{"compound": "a-InGaZnO4 (6.9 OH/nm²)", "system": "reaction OH* + BuSH → SBu* + H2O (BuSH = butanethiol), 1.16 nm² cell", "method": "r2SCAN+rVV10", "remark": "one patch of a glass that a learned potential made; the slab has a lower form", "transition-state Bader charge of the reacting O atom [e]": -1.22, "transition-state Bader charge of the reacting S atom [e]": -0.52, "transition-state Bader charge of the reacting H atom [e]": 0.50}